First-principles data

TaRu3In2 in P4/mmm; r²SCAN; cell parameter a 3.183 angstrom; cell parameter along the c axis 9.578 angstrom; theoretical density 12.22 g cm⁻³; average distance from each atom to its closest neighbor 2.724 angstrom